First-principles data

Compound, Symmetry, Case, Theory, "Near-Fermi-level density of states (DOS, window half-width ≈ 0.4 eV) [states/eV per atom]", Electron spin polarization in an energy window around E_F [%], Total spin magnetic moment of the cell [Bohr magnetons], Largest on-site spin moment [Bohr magnetons]
rhombohedral SnAu2U, R-3m, "copper-on-gold substitution, substituted fraction x = 1/16", SOGGA, 1.684, 0.22, 0.109, 2.103